First-principles data

amorphous oxide with a metal composition of In:Ga:Zn = 2:1:3, O atom (bonded to 1 In and 2 Ga; 3.28 Å from the defect) at interstitial H (charge +1; as a hydroxyl; nearest metals Zn at 2.4 Å, Zn at 2.5 Å, Zn at 2.6 Å, Ga at 2.9 Å and Zn at 3.2 Å) / r2SCAN meta-GGA (remark: such values missed their lab check; a learned potential made the glass; includes a lasting rearrangement of the glass) / ¹⁷O NMR quadrupolar coupling parameter C_Q: 4.40 MHz / EFG asymmetry parameter η: 0.33
the aqueous cleavage of the Si-Si bond of SiH3-SiH3 (a cluster model of silicon) by NH2O⁻, 3 further explicit waters, etchant at 1 mol/L, associative path / PBE0-D3(BJ)/SMD//B3LYP-D4 (remark: this method missed its lab check) / Gibbs energy of activation at 25 °C taken as the largest increase from the reactants or any preceding minimum: 52.4 kJ/mol / common logarithm of the transition-state theory (TST) rate per bond per second in 1 molar etchant at 25 °C: 3.6
monoclinic HfO2, Ca_Hf-Ti_Hf pair, charge -1, spin 1/2, about C1 symmetry, nucleus: Hf with 7 O at 2.04 to 2.21 Å, 2.17 Å from the atom with the most spin / r2SCAN on HSE06 geometries (remark: this charge is never the stable one) / net unpaired spin inside the atomic Voronoi polyhedron: -0.006 electrons
wurtzite GaN, Fe_Ga-O_N pair, charge 0, spin 2, about Cs symmetry, nucleus: Fe with 3 N at 1.98 to 2.07 Å and 1 O at 2.20 Å, part of the defect and with the most spin / r2SCAN on HSE06 geometries / net unpaired spin inside the atomic Voronoi polyhedron: 3.560 electrons
SiF3* dissociation to SiF2* + F* over Si-terminated HfSi(210) (lattice constants b < c < a) / harmonic transition-state theory on rev-vdW-DF2 (remark: this method missed its lab check on barriers) / log₁₀ of the forward rate constant k_f (s⁻¹) at 200 °C: 10.3 / log₁₀ of the forward rate constant k_f (s⁻¹) at 300 °C: 10.8 / log₁₀ of the forward rate constant k_f (s⁻¹) at 400 °C: 11.1 / log10(k_rev/s⁻¹) at 300 °C, per site at unit coverages: 10.3
clean Ir(111), gain peak (mostly the C-H stretch of CH3 bonded to C) in the infrared difference spectrum (after less before, reacting groups only, field normal to the surface, 20 cm-1 line width) of the step Pt(MeCp)Me3 → Pt(MeCp)Me2* + Me*, in-plane cell area of 1.0 nm² / r2SCAN+rVV10 (remark: such values missed their lab check in r2SCAN+rVV10; other bonds also changed, which the equation doesn't show; the product may have lower forms) / harmonic frequency ω: 3042 cm-1
CH3CHI on Cl-precovered Ru(0001) (5.9 Cl/nm²), in-plane cell area 1.02 nm² / r2SCAN+rVV10//rev-vdW-DF2 (remark: the same calculation in rev-vdW-DF2 missed its lab check on clean surfaces) / formation energy taking CH4(g), HI(g) and H2(g) as reference states: 0.89 eV / change in adsorbate binding energy from the clean surface (positive = weakened, negative = strengthened): -1.04 eV
single S atom inserted into amorphous MoN, in one cell, at the most stable site, with nearby atoms Mo 2.32, Mo 2.41, Mo 2.53, Mo 2.58, N 2.63, N 2.64 Å away, without zero-point energy / r2SCAN meta-GGA (remark: not checked against measurements; a cell of the glass isn't fully settled; a most stable site has a host atom moved to another place, and a lower one may have been missed; a learned potential made the glass) / ΔE_sol per atom from triplet S2(g) at the lowest-energy site: -1.53 eV